When the initial uptake of isopropoxodimethylaluminium after the inhibitor acetic acid (100 Pa; a layer with a one-molecule gap in each cell wherever it stays) on clean Ru(0001) compared with amorphous Al$_2$O$_3$ with an OH density of 7.2 nm⁻² (precursor gas at 10 Pa) is calculated with transition-state theory on rev-vdW-DF2//r2SCAN+rVV10 (no better than guessing on published processes) (remark: this method missed its lab check on sticking probabilities; first steps on ideal surfaces, not a film's selectivity; one patch of a glass that a learned potential made; the slab has a lower form; this approach missed its lab check on selectivity; uptake on Al2O3 may be too low; uptake on Ru(0001) may be too low), the log10(R_Ru(0001)/R_Al$_2$O$_3$) for uptake at 150 °C is 7.3 and the log10(R_Ru(0001)/R_Al$_2$O$_3$) for uptake at 250 °C is 6.0.